First-principles data

YSc5N6 (C2/m, No. 12) was studied in derived from r2SCAN and from AFQMC on cohesion (with the RPA's size correction), where its E_coh/V (AFQMC) equals 0.546 eV/Å³.

Li2B3O4N (I-4m2, No. 119) was studied in derived from r2SCAN and from AFQMC on cohesion (with the RPA's size correction), where its E_coh/V (AFQMC) equals 0.871 eV/Å³.